Computed values

| crystal | symmetry | system | theory | remark | result |
|---|---|---|---|---|---|
| Li12As2BiP | Imm2 | -2.4% uniaxial strain along [010] | DFT (r2SCAN) | doubtful | hole mass (harmonic mean over directions) 0.454 m_e |
| LiH3O2 | C2/m, No. 12 | - | DFT (LDA) | doubtful | hole mass (harmonic mean over directions) 2.683 m_e |
| ordered Cd0.5Hg0.25Zn0.25S | Pm, No. 6 | +3% biaxial strain in the (001) plane, other dimensions held | DFT (r2SCAN) | - | hole mass (harmonic mean over directions) 0.366 m_e; energy relative to the unstrained cell 17.11 meV/atom; mean in-plane stress, positive in tension 3.750 GPa |
| C6H6GaIO2 | P-1, No. 2 | - | DFT (LDA) | doubtful | hole mass (harmonic mean over directions) 3.009 m_e |